Computed values

PBEsol run on hafnium molybdenum phosphide (HfMoP₂) (Imm2), uniaxial [001] strain of -2.4%, laterally clamped finished: electronic density of states near the Fermi level (within about 0.2 eV) = 0.182 states/eV per atom, average Fermi velocity = 3.106 10⁵ m/s, strain energy per atom = 7.824 meV/atom, stress along the uniaxial loading direction (positive for tension) = -6.827 GPa
PBEsol run on ordered W₀.₅Mo₀.₅ (Pmm2), ε_[010] = +1.2%, uniaxial finished: electronic density of states near the Fermi level (within about 0.2 eV) = 0.542 states/eV per atom, stress along the uniaxial loading direction (positive for tension) = 4.010 GPa
PBE+D3(BJ) run on InSbTe₃ (R3m) (remark: doubtful) finished: electronic density of states near the Fermi level (within about 0.2 eV) = 0.170 states/eV per atom
PBE run on CdSnO₂Se (P4/mmm) finished: electronic density of states near the Fermi level (within about 0.2 eV) = 0.205 states/eV per atom
r2SCAN run on FeSi-type RhSn (remark: doubtful) finished: electronic density of states near the Fermi level (within about 0.2 eV) = 0.229 states/eV per atom
r2SCAN run on aluminum ruthenium oxide (AlRuO₃) (Pm-3m) (remark: not the ground state; doubtful) finished: electronic density of states near the Fermi level (within about 0.2 eV) = 0.081 states/eV per atom, highest spin magnetic moment among all atomic sites = 3.585 Bohr magnetons
PBE run on Mn-Ga compound Mn₃Ga (Pm-3n) (remark: not the ground state; doubtful) finished: electronic density of states near the Fermi level (within about 0.2 eV) = 1.412 states/eV per atom, spin polarisation near the Fermi level = 31.21 %, highest spin magnetic moment among all atomic sites = 0.372 Bohr magnetons; vs expt.: Mn3Ga (D0_22, I4/mmm): ordered moment 3.29 μB (for Mn, 2b site, total magnitude, tilted 21 deg from c-axis, neutron diffraction)
PBEsol run on Ti-Mo compound TiMo₂ (Fmmm) finished: electronic density of states near the Fermi level (within about 0.2 eV) = 1.047 states/eV per atom, average Fermi velocity = 4.574 10⁵ m/s
SCAN run on Pt₆GeSi₂ (P-62m) finished: electronic density of states near the Fermi level (within about 0.2 eV) = 0.199 states/eV per atom
LDA run on CrVO2S2 (Cmmm) finished: electronic density of states near the Fermi level (within about 0.2 eV) = 0.477 states/eV per atom, spin polarisation near the Fermi level = 50.02 %, highest spin magnetic moment among all atomic sites = 2.390 Bohr magnetons
PBE run on Na4MgAu (I422), +1.5% biaxial strain in the (110) plane finished: electronic density of states near the Fermi level (within about 0.2 eV) = 0.398 states/eV per atom, strain energy per atom = 1.462 meV/atom, mean in-plane stress σ_∥ (positive = tensile) = 0.559 GPa
r2SCAN run on AgCu2Al (R3m), at 6 GPa finished: electronic density of states near the Fermi level (within about 0.2 eV) = 0.253 states/eV per atom
PBEsol run on BaCaAu2Si2 (Pmm2) finished: electronic density of states near the Fermi level (within about 0.2 eV) = 0.587 states/eV per atom
PBE run on Ti-Co compound TiCo (P4/nmm) finished: electronic density of states near the Fermi level (within about 0.2 eV) = 1.026 states/eV per atom, average Fermi velocity = 2.214 10⁵ m/s, spin polarisation near the Fermi level = -28.89 %, highest spin magnetic moment among all atomic sites = 1.273 Bohr magnetons
r2SCAN run on HfCo2PdSi4 (Pm), -0.75% biaxial strain in the (010) plane finished: electronic density of states near the Fermi level (within about 0.2 eV) = 0.406 states/eV per atom, strain energy per atom = 1.290 meV/atom, mean in-plane stress σ_∥ (positive = tensile) = -1.902 GPa
r2SCAN run on V-Zn-Al compound VZn₂Al (P4/mmm), -1% (100) biaxial strain finished: electronic density of states near the Fermi level (within about 0.2 eV) = 0.302 states/eV per atom, average Fermi velocity = 4.912 10⁵ m/s
LDA run on tungsten hafnium oxide (WHfO₄) (Cmmm) finished: electronic density of states near the Fermi level (within about 0.2 eV) = 0.740 states/eV per atom
RPBE run on ordered Si₀.₅Ge₀.₅ (I-4m2) finished: electronic density of states near the Fermi level (within about 0.2 eV) = 0.364 states/eV per atom, average Fermi velocity = 13.20 10⁵ m/s
LDA run on ordered MnS₀.₅Se₀.₅ (P4mm) finished: electronic density of states near the Fermi level (within about 0.2 eV) = 0.721 states/eV per atom, average Fermi velocity = 2.491 10⁵ m/s, spin polarisation near the Fermi level = -5.98 %, highest spin magnetic moment among all atomic sites = 1.265 Bohr magnetons
PBE run on tantalum molybdenum telluride (TaMoTe₄) (P-6m2), under biaxial strain of +2.4% in the (0001) plane, other dimensions fixed finished: electronic density of states near the Fermi level (within about 0.2 eV) = 0.522 states/eV per atom
PBE run on SbGa3N2AsP (Cm) finished: electronic density of states near the Fermi level (within about 0.2 eV) = 0.131 states/eV per atom
revPBE run on HgSiBi2 (P3m1) finished: electronic density of states near the Fermi level (within about 0.2 eV) = 0.500 states/eV per atom, average Fermi velocity = 4.405 10⁵ m/s
PBEsol run on zirconium molybdenum nitride (Zr₂MoN₃) (P-3m1), ε_[0001] = -0.8%, uniaxial finished: electronic density of states near the Fermi level (within about 0.2 eV) = 0.505 states/eV per atom, strain energy per atom = 0.521 meV/atom, stress along the uniaxial loading direction (positive for tension) = -1.963 GPa
PBEsol run on Mn2GaB2 (Cmmm) finished: electronic density of states near the Fermi level (within about 0.2 eV) = 0.608 states/eV per atom, spin polarisation near the Fermi level = 29.97 %, highest spin magnetic moment among all atomic sites = 0.394 Bohr magnetons
WC run on ordered Zr₀.₅Hf₀.₅N (Pmmn) finished: electronic density of states near the Fermi level (within about 0.2 eV) = 0.269 states/eV per atom
PBE run on zirconium niobium oxide (Zr₂NbO₆) (P-3m1) finished: electronic density of states near the Fermi level (within about 0.2 eV) = 0.669 states/eV per atom
SCAN run on delta-WN (P-6m2), -1% biaxial strain in the (0001) plane finished: electronic density of states near the Fermi level (within about 0.2 eV) = 0.460 states/eV per atom, average Fermi velocity = 7.804 10⁵ m/s
r2SCAN run on Ca-Ga compound Ca₃Ga (Fm-3m) finished: electronic density of states near the Fermi level (within about 0.2 eV) = 0.679 states/eV per atom, average Fermi velocity = 3.974 10⁵ m/s
SCAN run on CuSn4 (Ccce) finished: electronic density of states near the Fermi level (within about 0.2 eV) = 0.393 states/eV per atom
PBE run on gold indium antimonide (AuIn₂Sb₂) (P-3m1), 1 GPa (remark: doubtful: the cells may differ in a second way, such as a distortion that only some of them made, so their differences needn't come from the stated change) finished: electronic density of states near the Fermi level (within about 0.2 eV) = 0.542 states/eV per atom
RPBE run on Ta3NiSi4 (Pm), -4.5% biaxial strain in the (001) plane (remark: doubtful: the average over energy may be far from the value at the Fermi level itself, and can even change the other way) finished: electronic density of states near the Fermi level (within about 0.2 eV) = 0.387 states/eV per atom
PBE run on CoBC (P-6m2) finished: electronic density of states near the Fermi level (within about 0.2 eV) = 1.016 states/eV per atom, spin polarisation near the Fermi level = -86.93 %, highest spin magnetic moment among all atomic sites = 1.584 Bohr magnetons